Within r2SCAN+U, monoclinic NiSr2PoO6 (C2/m) is found to have a distance to the next valence band of its spin of 0.27 eV.
orthorhombic Sc2CoIO8 (Cmmm) was studied in r²SCAN, where its distance to the next valence band of its spin equals 0.21 eV.
orthorhombic CuRb2Cl2F2 (Immm) was studied in r²SCAN, where its distance to the next valence band of its spin equals 0.40 eV.
monoclinic Ru3Ba4PoO12 (C2/m) was studied in r²SCAN, where its distance to the next valence band of its spin equals 0.00 eV.
Within r²SCAN, Ac2Mn2O3Se2 (I4/mmm) is found to have a distance to the next valence band of its spin of 0.06 eV.
trigonal MoFe2Sr3O9 (P-3m1) was studied in r2SCAN+U, where its distance to the next valence band of its spin equals 0.00 eV.
Within r2SCAN+U, triclinic VBaO3 (P1) is found to have a distance to the next valence band of its spin of 0.13 eV.
orthorhombic CrBr2F2 (Cmmm) was studied in r2SCAN+U+rVV10, where its distance to the next valence band of its spin equals 0.00 eV.